Simulation summary

formula & space group & case & functional & remark & result \\
\hline
AlF adlayer on the Ru(0001) surface & - & periodic surface cell of 1.02 square nanometres & harmonic free energies on optB88-vdW//rev-vdW-DF2 & not checked against measurements; rough, and ignores reactions & equilibrium coverage at 200 °C and 10 Pa AlF 13.8 per nm²; equilibrium coverage at 300 °C and 10 Pa AlF 13.8 per nm²; equilibrium coverage at 400 °C and 10 Pa AlF 11.8 per nm² \\
oxygen interstitial close to the amorphous HfO$_2$/amorphous InGaZn$_4$O$_7$ interface & - & 2.8 Å into the amorphous InGaZn4O7 from interface 1, bonded to 1 In + 1 O + 1 Zn at charge +1, bonded to 1 Ga + 3 Zn at charge -2 & TASK & one site in one model; shallow levels aren't counted; the defect moves or rebonds away from this site; its depth differs with its charge & energetically favored charge state with the Fermi level at the top of the valence band of amorphous InGaZn$_4$O$_7$ 1 e; defect charge state with the Fermi level at the conduction band edge of amorphous InGaZn$_4$O$_7$ -2 e \\
anatase TiO2 & I41/amd & F on O's site, with the pure elements as reservoirs & rev-vdW-DF2 with HSE06 band edges & not checked against measurements & ΔH$_f$ (E$_F$ = E$_{VBM}$ + E$_g$/2) -1.85 eV; ground-state defect charge for E$_F$ − E$_V$ = E$_g$/2 1 e \\
hydroxyl-covered (0001) face of alpha-Al$_2$O$_3$ with 15.3 bridged OH groups/nm² & - & band of the O-H stretch of OH bonded to two Al (the lower in wavenumber of 2 such; one mode per cell) at the reacting site before the step O-H* + SiMe3Cl → O-SiMe3* + HCl, slab model with a cell area of 1.4 nm² & r²SCAN+rVV10 & such values missed their lab check in r2SCAN+rVV10 & harmonic frequency 3806 1/cm; Morse-corrected vibrational frequency 3619 1/cm; harmonic vibrational frequency upon H-to-D isotopic substitution 2769 1/cm \\
surface-hydroxylated m-HfO$_2$($\bar{1}$11) (2.3 OH_t and 2.3 OH_br per nm²) & - & surface O atom (bonded to Hf, and to Hf of the adsorbate; level with the adsorbate-free surface's top heavy atom) beside the adsorbed product of the step O-H* + O-HfBr3* → (O)2HfBr2* + HBr (earlier: HfBr4 binds at O-H and loses Br as HBr), surface coverage 0.76 nm⁻² & r²SCAN+rVV10 & the product may have lower forms & bonded O–Hf distance 2.02 Å; O–Hf bond length to the adsorbate 1.88 Å \\
Ni(CH3CH(CH2)NC(CH3)NCH(CH3)CH3)(iPr-amd) adsorbed on Al/Ni-terminated NiAl(110) & - & iPr-amd: N,N'-diisopropylacetamidinate & r²SCAN+rVV10//rev-vdW-DF2 & the same calculation in rev-vdW-DF2 missed its lab check & reaction energy to form it from solid nickel and gaseous CH$_4$, NH$_3$ and H$_2$ 14.12 eV \\
ZnPd$_2$ & #62 & - & r²SCAN+rVV10//rev-vdW-DF2 & not checked against measurements; counts from a falsely ferromagnetic state of an element & Δ$_f$G at T = 200 °C within the harmonic approximation -0.469 eV atom⁻¹; Δ$_f$G at T = 300 °C within the harmonic approximation -0.467 eV atom⁻¹; Δ$_f$G at T = 400 °C within the harmonic approximation -0.465 eV atom⁻¹ \\
MgAu2Ga & P63/mmc & - & TASK & not checked against measurements & spin-summed Fermi surface area 21.7 Å⁻²; Fermi velocity averaged over the Fermi surface 13.1 ×10⁵ m/s; g(E$_F$), electronic density of states per atom at the Fermi level 0.194 states/(eV atom) \\
reduced-density amorphous InGaZnO$_4$ (ρ = 4.75 g cm⁻³) & - & O atom (bonded to 2 In and 1 Ga; 4.00 Å from the defect) at an O vacancy (charge 0; the missing O was bonded to 1 In and 2 Ga; nearest metals Ga at 1.5 Å, In at 1.9 Å, Ga at 2.7 Å, Zn at 3.2 Å and Zn at 3.3 Å) & r²SCAN & not checked against measurements; a learned potential made the glass; with the core hole its sign may differ & O 1s binding energy shift in the initial-state approximation, relative to the O mean in the pristine film -0.28 eV; O 1s BE shift (initial state only, same atom, defective minus pristine) -0.03 eV \\
the reaction CH2CHC* → CHCHC* + H* on Al-terminated γ-TiAl(110) & - & - & harmonic transition-state theory on r²SCAN+rVV10//rev-vdW-DF2 & the same calculation in rev-vdW-DF2 missed its lab check on barriers; the slab's lower magnetic state isn't used & base-10 logarithm of the forward reaction rate constant in s⁻¹ at 200 °C 6.0; base-10 logarithm of the forward reaction rate constant in s⁻¹ at 300 °C 7.2; base-10 logarithm of the forward reaction rate constant in s⁻¹ at 400 °C 8.0; log10 of the reverse reaction rate per site in s⁻¹ at unit coverages and 300 °C 2.4 \\
SiF$_3$I* → SiF$_2$I* + F* on the Si-terminated TaSi$_2$(10$\bar{1}$2) surface & - & - & rev-vdW-DF2 & this method missed its lab check; a lower path, on which other bonds change too, may exist & energy barrier for the surface reaction from the adsorbed initial state 0.79 eV; TS energy vs. gas-phase reactant 0.44 eV \\
CuNb$_4$Si & #124 & relaxed using the r2SCAN functional & LAK & - & Fermi velocity averaged over the Fermi surface 3.02 ×10⁵ m/s \\
surface reaction CH$_2$NH$_2$_ads → CH$_2$NH_ads + H_ads on single-crystal Mo(321) & - & - & rev-vdW-DF2 & this method missed its lab check & energy barrier for the surface reaction from the adsorbed initial state 0.95 eV \\
amorphous gallium zinc oxide with an atomic Ga:Zn ratio of 1:2 & - & Zn atom (neighbours O at 1.92, 1.93 and 1.93 Å; nearest metal Zn at 2.91 Å; 2.05 Å from the defect) at an O vacancy (charge +1; the missing O was bonded to 4 Zn; nearest metals Zn at 1.8 Å, Zn at 2.0 Å, Zn at 2.1 Å, Ga at 2.9 Å and Zn at 3.0 Å) & HSE06 on r²SCAN geometries & not checked against measurements; a learned potential made the glass; the isotropic part lacks core polarization; this form is never the stable one in HSE06 & Fermi contact term a$_{iso}$ for ⁶⁷Zn 56.6 MHz; ⁶⁷Zn hyperfine tensor eigenvalue closest to zero 52.8 MHz; intermediate-magnitude principal value of the ⁶⁷Zn hyperfine tensor 53.4 MHz; ⁶⁷Zn hyperfine coupling A$_{zz}$ (largest-magnitude principal value) 63.6 MHz \\
a 3-atom Pt cluster on bare ZrN(100) & - & unreacted with the surface & PBEsol & the same calculation in r2SCAN+rVV10 missed its lab check & energy of the heaped or upright form less the flat-lying form -0.29 eV \\
amorphous In-Zn oxide (In:Zn = 1:2) & - & In atom (neighbours O at 2.13, 2.13, 2.17, 2.20, 2.25 and 2.35 Å; nearest metal Zn at 3.11 Å; 5.24 Å from the defect) at an O vacancy holding one H (charge 0; as H on metal; the missing O was bonded to 3 Zn; nearest metals Zn at 1.6 Å, Zn at 1.7 Å, Zn at 2.8 Å, Zn at 3.1 Å and In at 3.2 Å) & LAK on r²SCAN geometries & a learned potential made the glass; this form is never the stable one in HSE06 & l = 0 component of the spin population in the atom's PAW augmentation sphere 0.001 electrons; p spin population ρ$_p$ inside the atom's PAW sphere 0.000 electrons; spin-up minus spin-down d occupation in the atom's PAW sphere 0.000 electrons \\